First-principles data

formula; symmetry; system; measured; method; remark; result
Al3IrSc4; Pmmm; -; -; DFT-r2SCAN; -; "a 3.479 Å; unit-cell parameter b 4.636 Å; c-axis lattice parameter 9.144 Å"
PtS10Sn4; C2/m; -; -; rev-vdW-DF2; -; ΔEf -0.52 eV per atom
YWN3; R3c; neutral Y vacancy, 40-atom cell, from the pure elements; -; MACE-MPA-0 (machine-learned potential); -; formation energy 6.70 eV
AsIrSb; P21/c; (001) facet, 14.7 Å thick; bulk AsIrSb (phase not stated): band gap 0.4 eV (ceramic, thermal gap, approximate, from data up to 800 K, resistivity vs temperature); HISS; -; computed Eg 0.00 eV
In3AlP2As2; P3m1; neutral Al interstitial, 32-atom cell; -; WC; doubtful; "total spin moment ms of the cell 0.462 Bohr magnetons; largest local magnetic moment (spin contribution) 0.050 Bohr magnetons"
WTe2; -; Bi substituting for Te in a sheet, 1 in 24; -; DFT-r2SCAN; -; "a 3.559 Å; height difference Δz between the highest and lowest atoms 3.826 Å; mean dopant-site bond length (CN = 3) 2.864 Å; change in the in-plane area per atom -0.079 %"
Ag2SnSbTe4; P2/m; Pb substituting for Sb, 1 in 4; -; DFT-r2SCAN; doubtful; DOS near EF (about ±0.4 eV) 0.309 states/eV per atom
In2Ga3Al3N8; Cm; neutral N vacancy (site 4 of 8), 32-atom cell, from the pure elements; -; PET-OMat-S (machine-learned potential); -; formation energy 4.52 eV